{"formula": "rutile-type TiO2–GeO2 superlattice with (101) interfaces", "case": "1 and 3 cation planes in turn, stress-free, space group P21/c", "xc": "r2SCAN+rVV10", "remark": "not checked against measurements", "ECoN(Ge)": 6, "Δr_max(Ge) from the ideal site [Å]": 0.05, "Δr_max(O) from the ideal site [Å]": 0.08}